At the DFT-PBEsol level, PbSn4Se5 (space group I4/mmm) (-1.2% biaxial strain in the (001) plane) shows a strain along the (001) plane normal of 0.198 %.
At the DFT-PBEsol level, hexagonal ordered Hf$_{0.5}$Ti$_{0.5}$N (space group #187) (-2% biaxial strain in the (11-20) plane) (remark: doubtful) shows a Fermi velocity averaged over the Fermi surface of 4.378 10⁵ m/s.